Simulation summary

* amorphous GaZnO_x (Ga/Zn = 1/1), O atom (bonded to 1 Ga and 3 Zn at 1.84 to 2.20 Å), sample 8, generated by quenching, no defect introduced: HSE06 on r²SCAN geometries (remark: such values missed their lab check; a learned potential made the glass; the sign means little, as η is near 1) ¹⁷O C_Q -3.52 MHz
* amorphous In-Ga-Zn oxide (In:Ga:Zn = 1:3:6), O atom (bonded to 1 Ga and 2 Zn at 1.85 to 1.97 Å) (the lower in coupling of 2 such), defect-free, quenched sample 6: HSE06 on r²SCAN geometries (remark: such values missed their lab check; a learned potential made the glass) ¹⁷O C_Q 3.63 MHz
* a-In–Ga–Zn–O with cation ratio In:Ga:Zn = 2:1:2, O atom (bonded to 2 In and 2 Zn at 1.98 to 2.27 Å), sample 5, generated by quenching, no defect introduced: r²SCAN (remark: such values missed their lab check; a learned potential made the glass) ¹⁷O C_Q 6.07 MHz, electric field gradient asymmetry parameter 0.58
* amorphous InZnO_x (In/Zn = 1/5), O atom (bonded to 1 In and 3 Zn; 3.81 Å from the defect) at an O vacancy holding two H (charge 0; as two H on metals; the missing O was bonded to 2 In and 2 Zn; nearest metals Zn at 2.1 Å, Zn at 2.1 Å, In at 2.2 Å, In at 2.8 Å and Zn at 3.2 Å): r²SCAN (remark: such values missed their lab check; a learned potential made the glass) ¹⁷O C_Q 2.00 MHz, electric field gradient asymmetry parameter 0.20
* a-In–Ga–Zn–O with cation ratio In:Ga:Zn = 3:2:1, O atom (bonded to 1 In and 2 Ga at 1.86 to 2.23 Å), sample 4, generated by quenching, no defect introduced: r²SCAN (remark: such values missed their lab check; a learned potential made the glass; the sign means little, as η is near 1) ¹⁷O C_Q -4.05 MHz, electric field gradient asymmetry parameter 0.95
* amorphous In-Ga oxide (In:Ga = 3:1), O atom (bonded to 3 In and 1 Ga at 1.89 to 2.28 Å), defect-free, quenched sample 5: r²SCAN (remark: such values missed their lab check; a learned potential made the glass) ¹⁷O C_Q 1.68 MHz, electric field gradient asymmetry parameter 0.61
* amorphous In-Zn oxide (In:Zn = 1:1), O atom (bonded to 2 In and 2 Zn; 3.68 Å from the defect) at interstitial H (charge +1; as a hydroxyl; nearest metals Zn at 2.3 Å, Zn at 2.3 Å, Zn at 2.6 Å, Zn at 2.9 Å and In at 3.0 Å): r²SCAN (remark: such values missed their lab check; a learned potential made the glass) ¹⁷O C_Q -2.26 MHz, electric field gradient asymmetry parameter 0.82
* a-In–Ga–Zn–O with cation ratio In:Ga:Zn = 2:3:1, O atom (bonded to 2 In and 1 Ga at 1.95 to 2.04 Å), sample 4, generated by quenching, no defect introduced: HSE06 on r²SCAN geometries (remark: such values missed their lab check; a learned potential made the glass) ¹⁷O C_Q 2.86 MHz
* amorphous InGaO_x (In/Ga = 1/2), O atom (neighbours Ga at 1.87 Å (which has 4 O), In at 2.11 Å (5 O), In at 2.19 Å (6 O); 2.53 Å from the defect) at an O vacancy (charge +2; the missing O was bonded to 3 Ga; nearest metals Ga at 1.9 Å, Ga at 2.2 Å, Ga at 2.6 Å, In at 2.8 Å and Ga at 3.1 Å): HSE06 on r²SCAN geometries (remark: such values missed their lab check; a learned potential made the glass; includes a lasting rearrangement of the glass) ¹⁷O C_Q 4.65 MHz, electric field gradient asymmetry parameter 0.14
* amorphous In-Ga-Zn oxide (In:Ga:Zn = 1:4:1), O atom (bonded to 3 In; 2.35 Å from the defect) at interstitial H (charge +1; as a hydroxyl; nearest metals Ga at 2.4 Å, In at 2.7 Å, Ga at 3.0 Å, Zn at 3.1 Å and Ga at 3.4 Å): LAK on r²SCAN geometries (remark: such values missed their lab check; a learned potential made the glass) ¹⁷O C_Q 4.59 MHz
* a-In–Ga–Zn–O with cation ratio In:Ga:Zn = 1:3:2, O atom (bonded to 1 In, 1 Ga and 1 Zn; 3.75 Å from the defect) at an O vacancy (charge +2; the missing O was bonded to 2 Ga and 1 Zn; nearest metals Ga at 1.9 Å, Zn at 2.1 Å, Ga at 2.6 Å, Ga at 3.2 Å and Zn at 3.3 Å): LAK on r²SCAN geometries (remark: such values missed their lab check; a learned potential made the glass) ¹⁷O C_Q 3.49 MHz
* amorphous In-Ga-Zn oxide (In:Ga:Zn = 10:1:1), O atom (bonded to 3 In and 1 Zn; 3.23 Å from the defect) at an O vacancy holding one H (charge -1; as H on metal; the missing O was bonded to 4 In; nearest metals In at 2.0 Å, In at 2.5 Å, In at 2.5 Å, Ga at 2.7 Å and In at 3.2 Å): r²SCAN (remark: such values missed their lab check; a learned potential made the glass; it may ionize in a larger cell; metals trap two of the electrons, and in HSE06 such forms are almost never as stable as charge +1; includes a lasting rearrangement of the glass) ¹⁷O C_Q 3.10 MHz, electric field gradient asymmetry parameter 0.68
* a-In–Ga–Zn–O with cation ratio In:Ga:Zn = 2:1:3, O atom (bonded to 1 In, 1 Ga and 1 Zn; 3.98 Å from the defect) at an O vacancy holding one H (charge -1; as H on metal; the missing O was bonded to 1 In and 2 Zn; nearest metals Zn at 1.2 Å, In at 1.8 Å, Zn at 2.0 Å, Zn at 3.2 Å and Zn at 3.3 Å): LAK on r²SCAN geometries (remark: such values missed their lab check; a learned potential made the glass; it may ionize in a larger cell; metals trap two of the electrons, and in HSE06 such forms are almost never as stable as charge +1) ¹⁷O C_Q 4.88 MHz
* a-In–Ga–Zn–O with cation ratio In:Ga:Zn = 3:1:1, O atom (bonded to 1 In and 2 Ga; to 2 In and 2 Ga without the defect; 3.60 Å from the defect) at an O vacancy holding one H (charge +1; as H on metal; the missing O was bonded to 2 In and 2 Zn; nearest metals Zn at 1.7 Å, Zn at 1.8 Å, In at 2.5 Å, In at 2.7 Å and Zn at 3.6 Å): r²SCAN (remark: such values missed their lab check; a learned potential made the glass) ¹⁷O C_Q 4.99 MHz, electric field gradient asymmetry parameter 0.21
* amorphous Ga-Zn oxide (Ga:Zn = 1:5), O atom (bonded to 4 Zn; 3.83 Å from the defect) at interstitial H (charge -1; as H on metal; nearest metals Zn at 1.6 Å, Zn at 1.7 Å, Zn at 3.1 Å, Zn at 3.5 Å and Ga at 3.5 Å): HSE06 on r²SCAN geometries (remark: such values missed their lab check; a learned potential made the glass; usually not the lowest form at this charge; includes a lasting rearrangement of the glass; the sign means little, as η is near 1) ¹⁷O C_Q -2.53 MHz
* amorphous GaZnO_x (Ga/Zn = 2/1), O atom (bonded to 3 Ga at 1.86 to 1.87 Å), sample 3, generated by quenching, no defect introduced: HSE06 on r²SCAN geometries (remark: such values missed their lab check; a learned potential made the glass) ¹⁷O C_Q 5.19 MHz